First-principles data

OH-terminated amorphous Al2O3 (7.2 OH nm⁻²), reaction [C5HF6O2]* + Mo(CO)6 → [C5HF6O2]Mo(CO)5* + CO at a full inhibitor layer of hexafluoroacetylacetone (enol) (bound by Hhfac + OH* → C5HO2F6* + H2O; 2.7 per nm²), less one molecule per cell,, 1.11 nm² supercell, gas pressure 10 Pa by transition-state theory on optB88-vdW//r2SCAN+rVV10 (remark: not checked against measurements; one patch of a glass that a learned potential made; the slab has a lower form; with estimated vibrations) => Arrhenius activation energy of the reaction from the adsorbed state (250 °C) 1.84 eV, log10 of the rate constant of the reaction from the adsorbed state in s⁻¹ (250 °C) -5.5, log10 of the reverse rate constant in s⁻¹ (250 °C) 12.1, log10 of the reaction probability per collision (250 °C) -16.2